formula & symmetry & theory & remark & highest-frequency Γ mode without LO–TO splitting [cm-1] \\
\hline
HfN3Zr2 & I4/mmm, #139 & MACE-MPA-0 (machine-learned potential) & without LO-TO splitting & 453 \\